Computed values

## 15R-SiC, strained +1.5% in shear between [112̄0] and [11̄00]
GFN1-xTB (tight binding) results
remark: doubtful
electron effective mass: 0.56 m0
experiment: unstrained SiC (15R, R3m): electron mass = 1 m_e

## ZnMgAsO₄F (C2/c)
mBJ results
electron effective mass: 0.49 m0

## MnAlB (C2/m), ε_biax = +1.2% in the (001) plane
PBEsol results
mean density of states in a window of roughly ±0.2 eV centred on EF: 0.251 states/eV per atom
strain energy per atom: 3.345 meV atom⁻¹
average of the two in-plane principal stresses (tension taken as positive): 4.187 GPa

## PbNi₂Br₆ (P3̄1m)
LDA results
largest local magnetic moment (spin contribution): 1.345 μ_B
G_VRH: 7.61 GPa
VRH Young's modulus: 20.98 GPa
C11: 71.10 GPa
C12: 31.48 GPa
C13: 12.85 GPa

## InGa₄AlN₆ (Pmm2)
PET-MAD-S 1.6 (machine-learned potential) results
minimum optical phonon frequency ω_min at the Γ point (imaginary modes negative): 93.67 cm-1

## NiAs-type BaO, biaxially strained by -2.4% in the (112̄0) plane, cell otherwise fixed
TASK results
median photon energy of the optical transitions: 9.932 eV

## alpha-B2O3 (P3121), +1.5% uniaxial strain along [0001]
PBEsol results
remark: doubtful
hole conductivity effective mass (directional harmonic mean): 3.327 m0

## PdO₂F (C222₁), ε_biax = -1.5% in the (010) plane
PBEsol results
mean density of states in a window of roughly ±0.2 eV centred on EF: 0.476 states/eV per atom
strain energy per atom: 2.405 meV atom⁻¹
average of the two in-plane principal stresses (tension taken as positive): -2.354 GPa